Calculated properties

Crystal & Symmetry & Theory & Calculated band gap [eV] \\
\hline
rhombohedral ordered ZrS1.75Se0.25 & #160 & PBE & 0.39 \\